We ran r2SCAN+SOC on Ag4TiMg in Cmmm and found that its E_f is -0.05 eV per atom.

We ran HSE06 hybrid DFT on CrSi in P213 and found that its lowest Γ-point phonon frequency excluding acoustic modes (imaginary reported as negative) is -124.8 1/cm.

We ran PBEsol0 on ScGaAg2S4 in I-4 (on the lattice of Ag2GaAlS4) and found that its calculated direct gap Eg,dir is 3.754 eV.

We ran HSE12s on Zr2HfN3 in P-6m2 and found that its calculated band-gap energy is 0.00 eV.

When SnZnRb2Te4 in I-42m is calculated with PET-OMAD-S (machine-learned potential), the GH is 10.85 GPa, the modulus of elasticity (Hill average) is 27.11 GPa, the elastic stiffness coefficient c11 is 29.94 GPa, the elastic stiffness coefficient c12 is 9.78 GPa, the elastic stiffness coefficient c13 is 9.77 GPa and the elastic stiffness coefficient c33 is 46.87 GPa.

When AuCaSi in P-6m2 is calculated with DFT-LDA (remark: doubtful: it relaxed to a cell whose proportions differ from the given one's by over 8%), the E_f is -0.74 eV per atom.

We ran HSE06 hybrid DFT on Ta5V in Cmmm (+2.25% biaxial strain in the (010) plane) and found that its lowest Γ-point phonon frequency excluding acoustic modes (imaginary reported as negative) is 69.27 1/cm.

We ran vdW-DF-cx on ordered SrMo2Si0.5Ge1.5C in I4mm (remark: doubtful: it includes the strain energy of another functional's geometry) and found that its E_f is -0.32 eV per atom.

We ran HSE06 hybrid DFT on Co2NiSi3P6 in C2 (remark: doubtful) and found that its calculated direct gap Eg,dir is 0.552 eV.

When ZnTeO4 in P2/c is calculated with HSE06 hybrid DFT, the average volume per atom is 11.2 Å^3/atom.

When AgAuTi4 in P4/mmm is calculated with GGA-PBEsol, the intrinsic resistivity at 300 K is 43.2 micro-ohm cm.

We ran GGA-PBEsol on ZrWO4 in Cmmm and found that its mean density of states in a window of roughly ±0.2 eV centred on EF is 0.673 states/eV per atom.

When MoTiW2Si4 in Pm is calculated with MACE-MPA-0 (machine-learned potential), the lowest Γ-point phonon frequency excluding acoustic modes (imaginary reported as negative) is 65.75 1/cm.

When Pt7Au in Fm-3m is calculated with EAM (force field), the speed of sound (longitudinal, polycrystalline) is 3.985 km s⁻¹, the vt (polycrystal) is 1.572 km s⁻¹ and the θD from elastic constants is 213.7 K.

We ran r2SCAN meta-GGA on Sr3Ba3As4P2 in P-62m (remark: without LO-TO splitting) and found that its highest optical phonon frequency at Γ is 356 1/cm.

We ran HSE06 hybrid DFT on LaAsO4 in I41/amd and found that its average volume per atom is 14.9 Å^3/atom.